| crystal | space group | case | functional | remark | substitutional energy [eV] |
|---|---|---|---|---|---|
| triclinic W2NCl8 | P-1 | C_N, 1 in 4 | BEEF-vdW | doubtful: it includes the strain energy of another functional's geometry | 1.80 |